wurtzite AlN [P63mc], Zn on Al's site, charge +1, spin 1, about Cs symmetry, nucleus: N with 3 Al at 1.91 Å and 1 Zn at 2.15 Å, with the most spin, mean of 2 alike by HSE06 hybrid DFT => ¹⁴N A-tensor eigenvalue of smallest magnitude -5.34 MHz, principal component of A(¹⁴N) with the second-largest magnitude -6.48 MHz, largest-magnitude principal component of the nitrogen-14 hyperfine interaction 33.9 MHz, core-polarization correction to the ¹⁴N Fermi-contact hyperfine coupling -13.8 MHz